Formula	Space group	Case	Method	Calculated E_g [eV]
CdZnS2	P-4m2, tetragonal	(001) biaxial strain, ε = -2.4%	DFT-PBEsol	1.32